Simulation summary

BaMg5Cd2 in Immm
functional: r²SCAN
formation energy: -0.15 eV per atom

scheelite-type CaMoO4
functional: PBEsol
formation energy: -2.63 eV per atom
experiment: formation enthalpy -1541.4 kJ/mol (single crystal, 298 K)

Cd2HgSe3 in I4/mmm
functional: r²SCAN
formation energy: -0.46 eV per atom

Ti2W2Co2NiPt in Cmmm
functional: mBEEF
remark: doubtful: it includes the strain energy of another functional's geometry
formation energy: -0.22 eV per atom

BaZn2Si in R3m
functional: BEEF-vdW
formation energy: -0.19 eV per atom

Rh4CuZnGa2 in P4/mmm
functional: r²SCAN
formation energy: -0.54 eV per atom

Co4AuGa5 in P4/mmm
functional: WC
remark: doubtful: it includes the strain energy of another functional's geometry
formation energy: -0.25 eV per atom

TiW2NiSi4 in Pm
functional: HSE06
formation energy: -0.20 eV per atom